[DFT-r2SCAN] Ce2HfZrN4 (P2/m): formation energy = -1.87 eV atom⁻¹
[r²SCAN+rVV10] TiH2Te2 (C2/m): formation energy = -0.47 eV atom⁻¹
[DFT-r2SCAN] Ni₁₄FeSi (P4/mmm): formation energy = -0.11 eV atom⁻¹
[DFT-r2SCAN] GaRh₃Ti₂ (P3̄m1): formation energy = -0.86 eV atom⁻¹